- amorphous InGaZnO4 slab bearing 6.9 OH per square nanometer of surface, band of the antisymmetric Si-O stretch of O bonded to Ga and Si (mixed with the Ga-O stretch of O bonded to Ga and Si; one mode per cell) at the reacting site after the step O-H* + O-SiH2(NEt2)* → (O)2SiH2* + HNEt2 (earlier: SiH2(NEt2)2 binds at O-H and loses NEt2 as HNEt2), supercell cross-section 1.2 nm²: r2SCAN+rVV10 (remark: not checked against measurements; one small patch, and a learned potential made the glass; the product may have lower forms) per-cell infrared absorption intensity for light polarized normal to the surface 0.3 km/mol
- clean (1-102) facet of α-phase Al2O3, ordered monolayer of the sulfonic acid C10H5F17O3S (R-SO3H → RSO3* + H*, R = 1H,1H,2H,2H-perfluorodecyl, H* on a surface anion): optB88-vdW on rev-vdW-DF2 geometries (remark: not checked against measurements; a small difference, which magnifies errors) ΔE per added molecule (2.05 → 2.74 molecules/nm², ΔE < 0 favorable) -4.6 eV, ΔE per added molecule (2.74 → 3.08 molecules/nm², ΔE < 0 favorable) -3.8 eV
- amorphous In-Ga-Zn oxide (In:Ga:Zn = 1:2:1), O atom (bonded to 2 In and 2 Ga; 2.82 Å from the defect) at an O vacancy (charge 0; the missing O was bonded to 1 In and 3 Ga; nearest metals Ga at 1.4 Å, In at 2.0 Å, Ga at 2.3 Å, Ga at 2.6 Å and Ga at 3.5 Å): r²SCAN (remark: not checked against measurements; a learned potential made the glass; with the core hole its sign may differ) initial-state O 1s binding energy relative to the average for oxygen in the defect-free film -0.01 eV, initial-state ΔBE(O 1s) vs. the same atom without the defect -0.07 eV
- InN (0001) surface, 2×2, In adatoms, otherwise adsorbate-free, reaction NH3(g) → NH2* + H* (dissociative adsorption; NH2 goes to the In rest atom and H to the In adatom) at an adatom and the nearest rest atom (bare In and bare In), periodic surface cell, 1.30 nm²: transition-state theory on HSE06-D3(BJ)//r2SCAN+rVV10 (remark: r2SCAN+rVV10 missed its lab check on barriers; the path was followed in a higher electronic state) log10 of the rate in s⁻¹ per unoccupied site for gas-phase reactant at 1 Torr crossing the barrier at 550 °C 2.0, log10 of the rate in s⁻¹ per unoccupied site for gas-phase reactant at 1 Torr crossing the barrier at 700 °C 2.1, log10 of the rate coefficient in s⁻¹ for crossing the barrier out of the adsorbed state at 400 °C 1.6, log10 of the rate coefficient in s⁻¹ for crossing the barrier out of the adsorbed state at 550 °C 3.6, log10 of the rate coefficient in s⁻¹ for crossing the barrier out of the adsorbed state at 700 °C 4.9
- bond cleavage in HCOOH* to yield HCOO* and H* on Ir(111) with an acetylacetonate adlayer of 1.9 ligands nm⁻², 1.61 nm² cell, acac: acetylacetonate: harmonic transition-state theory on optB88-vdW//rev-vdW-DF2 (remark: the same calculation in rev-vdW-DF2 missed its lab check on clean surfaces' barriers; any barrier to entering the layer is left out) base-10 logarithm of the reaction probability per incident gas molecule at 300 °C, if not blocked by the layer 0.0
- Si(100)-2×1 fully covered by Br-Si-Si-Br dimers, one impact of a neutral 25 eV Br atom, normal incidence, impact parameter 0.93 Å to Br (2.1 Å above the top) and 0.70 Å to Si (at the top), slab at 0 K, at the instant of peak force on the projectile: r2SCAN molecular dynamics (remark: one trajectory, not a mean) force F exerted on the projectile 36.8 eV/Å, instantaneous distance of the projectile from the nearest bromine atom 1.70 Å, depth of the impinging particle referenced to the topmost atom of the host (positive downwards) -3.33 Å, projectile kinetic energy Ek 12.78 eV
- clean monoclinic HfO2(001) surface, surface Hf atom (bonded to 4 O, and to O and C of the adsorbate; 0.7 Å below the adsorbate-free surface's top heavy atom) beside reacted AlMe2(OiPr) (split into C4H10AlO (on Hf and O) and CH3 (on Hf)), surface concentration Γ = 0.95 nm⁻²: PBEsol ΔSCF on r2SCAN+rVV10 geometries (remark: its lab check passed, but had no case like this; the surface is metastable, as it has a lower form; its calibration, in a metal, may not carry over; other products may be lower; less sure for a transition metal in a compound) binding energy Eb of the hafnium 4f7/2 level with respect to the vacuum level of the surface without adsorbates (calibrated to one measured line) 21.82 eV
- trigonal W2C (tungsten hemicarbide) in P-31m, point defect N_i, another low-energy site, N coordinated by 6 W and 1 C, host C displaced off its lattice sites, 2.02 Å from the nearest ideal W site: r²SCAN (remark: not checked against measurements; the lowest interstitial has a host atom off its site, which may take a high barrier to reach) ΔE vs. r2SCAN ground-state site (N coordinated by 6 W, off-site host C), excl. ZPE 0.04 eV
- an extra Ag atom in amorphous In2O3, charge +2, Fermi level at mid-gap, mean over cells' lowest sites: r²SCAN (remark: not checked against measurements; a learned potential made the glass) solution energy with respect to elemental bulk Ag 0.48 eV, solution energy referenced to the isolated Ag atom -2.40 eV
- orthorhombic TiSi2 (titanium disilicide) in Cmcm, Ru diffusing by the vacancy mechanism, substituting for Ti, with an Ti vacancy partner, cell setting a < c < b: r²SCAN Bader charge on Ru in the most stable configuration -0.76 e, m_Ru, lowest-energy state 0 Bohr magnetons, relaxation volume Ω_rel of the lowest-energy state -5.7 Å³, closest Ru-Si contact in the lowest-energy structure 2.44 Å
- ordered Hf0.5Zr0.5O2 in Pc, V_O-Sc_Hf complex, O site, 2 Hf + 1 Zr neighbours at a mean 2.11 Å, net moment 1 μB at charge +2 and 0 μB at charge +1: HSE (remark: such values missed their lab check) 1D effective phonon energy ħΩ, charge +2, +2/+1 CCD 32 meV, reorganization energy in charge state +1, from the optimized geometry of charge state +2 1.34 eV, SHR in charge state +1, from the geometry of charge state +2 33, 1D effective phonon energy ħΩ, charge +1, +2/+1 CCD 35 meV, photoluminescence linewidth at 0 K for recombination of a conduction-band electron with the defect in charge state +2 0.57 eV
- MgZn3Se4 in P-43m, Ni on Zn's site, an ordered alloy: r2SCAN with HSE06 band edges (remark: less sure for a partly filled d or f shell; the host's gap may be too narrow; this method missed its lab check) (+/0) CTL above the VBM 0.40 eV, (+/0) CTL below the CBM 2.24 eV, (0/−) CTL above the VBM 2.04 eV, (0/−) CTL below the CBM 0.60 eV
- non-crystalline In-Zn oxide of metal composition In:Zn = 5:1, In atom (bonded to 5 O; 3.79 Å from the defect) at an O vacancy holding one H (charge +1; as H on metal; the missing O was bonded to 3 In; nearest metals In at 2.0 Å, In at 2.3 Å, In at 2.3 Å, Zn at 3.0 Å and In at 3.4 Å): HSE06 on r2SCAN geometries (remark: such values missed their lab check, which had only other elements; a learned potential made the glass) nuclear quadrupole interaction constant C_Q(¹¹⁵In) 142 MHz
- reaction between H2O2 and Sc(OH)2(NHScF(OH)(H2O))(H2O) in water yielding ScF(OH)(OOH)(H2O) and Sc(OH)2(NH2)(H2O), 1 M undissociated species in pure water, implicit solvent only: r2SCAN-D4/SMD//B3LYP-D4 (remark: checked against only a few measurements) G(products) − G(reactants) at 25 °C -68.7 kJ/mol
- Si_Ti in the TiN(001)/m-HfO2(010)/TiN(001) stack with 7.5 excess O per nm², outermost electrode layer at interface 1, site coordinated by 5 N + 1 O, 9.4×10¹³ cm⁻²: HSE (remark: one site in one model) Q_Bader(Si) 3.14 e
- gas-phase dissociative electron attachment e⁻ + Zr(OMe)4(NHMe2) → Zr(OMe)4⁻ + HNMe2: PBE0-D3(BJ)//ωB97X-D3(BJ) (remark: not checked against measurements) thermochemical threshold at 0 K 1.14 eV